Simulation summary

Ga4ScN5 in I-4m2 was studied in PBEsol, where its K0 equals 177 GPa.

Within r²SCAN, Ga2In3P5 in R3m is found to have a lattice constant a of 4.047 angstrom, a unit-cell parameter c of 49.78 angstrom, a ρ of 4.506 g/cm^3 and an average nearest-neighbour interatomic distance of 2.437 angstrom.

Within PBEsol, AlRuMo4N2 in P-6m2 (on the lattice of Ti4RuAlN2) is found to have a near-Fermi-level density of states (DOS, window half-width ≈ 0.2 eV) of 0.839 states/eV per atom.

CuLi4Si in P4/mmm (on the lattice of Au4CuSi) was studied in AM05, where its near-Fermi-level density of states (DOS, window half-width ≈ 0.2 eV) equals 0.384 states/eV per atom.